{"formula": "Ba2Cl3F", "sg": "Pn-3m", "xc": "PET-OMAD-S (machine-learned potential)", "remark": "doubtful: the cell and its end members may not have kept one structure", "excess enthalpy over a mechanical mixture of Fm-3m BaF2 and Fm-3m BaCl2 [meV atom⁻¹]": 117.8}